formula, space group, case, theory, remark, result
monoclinic InSe, C2/m, "Sb on Se's site, in the growth that favours it most", r2SCAN+rVV10 with HSE06 band edges, further charges may be stable, formation energy E_f of the defect with charge +3 for a Fermi level at the top of the valence band 0.99 eV; formation energy E_f of the defect with charge +2 for a Fermi level at the top of the valence band 1.21 eV; formation energy E_f of the defect with charge +1 for a Fermi level at the top of the valence band 1.06 eV; formation energy E_f of the defect with charge 0 for a Fermi level at the top of the valence band 1.48 eV; formation energy E_f of the defect with charge -1 for a Fermi level at the top of the valence band 1.70 eV
Nb3Sb2Te5, I-43m, "Te vacancy, site 8c at 0.34 0.34 0.34, in the growth that favours it most", r2SCAN with HSE06 band edges, -, formation energy E_f of the defect with charge +2 for a Fermi level at the top of the valence band 1.63 eV; formation energy E_f of the defect with charge +1 for a Fermi level at the top of the valence band 1.85 eV; formation energy E_f of the defect with charge 0 for a Fermi level at the top of the valence band 2.42 eV; formation energy E_f of the defect with charge -1 for a Fermi level at the top of the valence band 3.28 eV; formation energy E_f of the defect with charge -2 for a Fermi level at the top of the valence band 4.30 eV; formation energy E_f of the defect with charge -3 for a Fermi level at the top of the valence band 5.52 eV
orthorhombic Li2(OH)I, No. 62, "Ho incorporated on the Li sublattice, at the defect's most favorable μ limit", r2SCAN with HSE06 band edges, -, formation energy E_f of the defect with charge +2 for a Fermi level at the top of the valence band -0.63 eV; formation energy E_f of the defect with charge +1 for a Fermi level at the top of the valence band 2.81 eV; formation energy E_f of the defect with charge 0 for a Fermi level at the top of the valence band 7.45 eV; formation energy E_f of the defect with charge -1 for a Fermi level at the top of the valence band 12.57 eV; formation energy E_f of the defect with charge -2 for a Fermi level at the top of the valence band 18.80 eV
wurtzite AlSb, P63mc, "O on Sb's site, in the growth that favours it most", r2SCAN+rVV10 with HSE06 band edges, further charges may be stable, formation energy E_f of the defect with charge +1 for a Fermi level at the top of the valence band 2.95 eV; formation energy E_f of the defect with charge 0 for a Fermi level at the top of the valence band 3.54 eV; formation energy E_f of the defect with charge -1 for a Fermi level at the top of the valence band 4.11 eV; formation energy E_f of the defect with charge -2 for a Fermi level at the top of the valence band 5.73 eV; formation energy E_f of the defect with charge -3 for a Fermi level at the top of the valence band 7.51 eV